Crystal	Space group	Functional	Result
GaLa$_6$Mg$_5$	Cmmm	r²SCAN	colour CIELAB (L*) 81; colour CIELAB (a*) 2; colour CIELAB (b*) 1; colour CIELAB (C*) 2
N$_{12}$P$_6$Pb$_4$S	I$\bar{4}$3m	r²SCAN	nearest neighbours (P–N) 1.63 Å; nearest neighbours (Pb–N) 2.55 Å; nearest neighbours (Pb–S) 2.79 Å
Ag$_2$GaTe$_3$	Cc	r2SCAN+rVV10	states at Fermi level with spin-orbit coupling 0.44 per eV per atom
Ca$_2$Ge$_2$O$_{10}$TiZr	P$\bar{1}$	r²SCAN	electron mass (along a) 1.9 m_e; electron mass (at 12° from c) 12 m_e
B$_2$O$_6$RbU	R$\bar{3}$	r2SCAN+U	electrons per atom (filled shells, B 2p) 1.0; band centre from the valence band top (filled shells, B 2p) -4.72 eV; electrons per atom (filled shells, O 2p) 4.8; band centre from the valence band top (filled shells, O 2p) -3.14 eV
C32H34N4O10	P-1	r2SCAN+rVV10 shifted to the HSE06 gap	calculated onset above band gap 0.04 eV; onset of direct absorption at 10 per μm 3.21 eV; direct absorption at 589 nm 0.00 per μm; efficiency of an ideal solar cell 0.5 μm thick by direct absorption 7.8 %
As$_2$LaPd	Cmcm	r²SCAN	mean Bader basin volume (La) 22.6 Å³; mean Bader basin volume (Pd) 18.9 Å³; mean Bader basin volume (As) 22.7 Å³
EuTl$_3$	P6$_3$/mmc	r²SCAN	states at the Fermi level 0.68 per eV per atom
C$_{17}$H$_{15}$BrN$_2$O$_3$	P$\bar{1}$	r2SCAN+rVV10	mean electron mass 9.20 electron masses
GeS$_7$Sb$_4$	P$\bar{3}$m1	r2SCAN+rVV10 shifted to the HSE06 gap	refractive index at long wavelengths 4.31; electronic permittivity 18.5; refractive index at 589 nm 5.91; birefringence at long wavelengths 0.341; birefringence at 589 nm 1.853; onset of direct absorption at 1 per μm 1.16 eV
CaGa$_4$Ru	Pmma	r²SCAN	reflectance (450 nm) 53 %; reflectance (550 nm) 50 %; reflectance (633 nm) 49 %; reflectance (650 nm) 50 %
Ba2Gd2Co4O11	P2/m	r2SCAN+U	mean Bader charge (Ba) 1.57 e; mean Bader charge (Gd) 2.20 e; mean Bader charge (Co) 1.56 e; mean Bader charge (O) -1.25 e